We ran r2SCAN+rVV10//rev-vdW-DF2 on the molybdenum (321) surface with adsorbed CHC (slab area 1.11 × 10⁻¹⁴ cm² per cell) (remark: the surface itself rearranges; a forced packing, past saturation) and found that its E_f per adsorbate at 12.6 nm⁻² (average, referenced to CH₄(g) and H₂(g)) is 3.11 eV.
When an adlayer of Me-amd on Si-terminated IrSi(011) (axes b < a < c) (1.57 nm² cell, Me-amd: N,N'-dimethylacetamidinate) is calculated with RPBE//rev-vdW-DF2 (remark: not checked against measurements; a forced packing, past saturation), the E_f/adsorbate (mean) at 4.4 per nm², gas references CH₄, NH₃ and H₂ is 6.19 eV and the E_f/adsorbate (mean) at 5.1 per nm², gas references CH₄, NH₃ and H₂ is 6.65 eV.
When an adlayer of SiCl on the Si-terminated (110) surface of Mo₅Si₃ (slab area 1.01 × 10⁻¹⁴ cm² per cell) is calculated with RPBE//rev-vdW-DF2 (remark: not checked against measurements), the E_f/adsorbate (mean) at 1.0 per nm², gas references SiH₄, HCl and H₂ is -0.98 eV, the E_f/adsorbate (mean) at 2.0 per nm², gas references SiH₄, HCl and H₂ is -0.94 eV, the E_f/adsorbate (mean) at 3.0 per nm², gas references SiH₄, HCl and H₂ is -0.92 eV, the E_f/adsorbate (mean) at 4.0 per nm², gas references SiH₄, HCl and H₂ is -0.89 eV, the E_f/adsorbate (mean) at 6.0 per nm², gas references SiH₄, HCl and H₂ is -0.89 eV and the E_f/adsorbate (mean) at 7.0 per nm², gas references SiH₄, HCl and H₂ is -0.75 eV.
When an adlayer of atomic Ti on Al-terminated Al3Ti(110) (1.4 nm² cell) is calculated with rev-vdW-DF2 (remark: not checked against measurements), the E_form per adsorbate (mean, 0.7 nm⁻², μ_Ti = bulk Ti) is 0.80 eV.